Within r2SCAN shifted to the HSE06 gap, indium orthoarsenate (Pnma) is found to have a direct-transition absorption onset at α = 1 × 10⁴ cm⁻¹ of 4.39 eV, a calculated blueshift of the absorption onset from the bandgap of 0.38 eV, a direct-transition absorption onset at α = 10 × 10⁴ cm⁻¹ of 5.39 eV, an optical absorption coefficient for vertical transitions at a wavelength of 589 nm of 0.00 per μm and a η_max of an ideal 0.5 μm thick solar cell (direct transitions only) of 0.0 %. Within r2SCAN+rVV10 shifted to the HSE06 gap, CsLiMnTe2 (I-4m2) is found to have a RI (long-wavelength limit) of 2.27, an electronic contribution to the dielectric constant of 5.15, an index of refraction n for 589 nm light of 2.42, a birefringence in the long-wavelength limit of 0.080, a double refraction for 589 nm light of 0.121 and an Abbe no. of 10.